{"compound": "hafnon (hafnium silicate)", "system": "titanium interstitial defect", "method": "DD-RSH-CAM", "remark": "a lower state may be missing; less sure for a partly filled d or f shell; this method missed its lab check", "transition level above valence band (+4/+3) [eV]": 2.94, "transition level below conduction band (+4/+3) [eV]": 5.95, "transition level above valence band (+3/+2) [eV]": 4.48, "transition level below conduction band (+3/+2) [eV]": 4.41, "transition level above valence band (+2/+1) [eV]": 6.19, "transition level below conduction band (+2/+1) [eV]": 2.70}
{"compound": "ordered Mg0.5Zn0.5Se", "space_group": "P-4m2, No. 115", "system": "vanadium atom occupying a zinc lattice site, an ordered alloy", "method": "HSE06", "remark": "less sure for a partly filled d or f shell; the host's gap may be too narrow; this method missed its lab check", "transition level above valence band (+1/0) [eV]": 1.52, "transition level below conduction band (+1/0) [eV]": 1.42}
{"compound": "beta-Ga2O3", "space_group": "C2/m", "system": "Ir on Ga's site, on the Ga site with 6 O neighbours at a mean 2.00 Å, net spin 1 μB at charge +1 and 0 μB at charge 0", "method": "HISS", "remark": "this method missed its lab check", "transition level above valence band (+1/0) [eV]": 2.82, "transition level below conduction band (+1/0) [eV]": 2.58, "expt.": "Ga2O3 (C2/m): defect level below the conduction band 2.25 eV (single crystal, for Ir, deep donor, Ir3+/Ir4+, Ga(II) site, optical threshold, photoinduced IR absorption)"}
{"compound": "Mo_W in free-standing monolayer 2H-WS2 under 2% biaxial compressive strain", "method": "HSE06", "remark": "such values missed their lab check", "transition level above valence band (0/-1) [eV]": 2.81, "transition level below conduction band (0/-1) [eV]": -0.26, "transition level relative to the vacuum level (0/-1) [eV]": -3.22}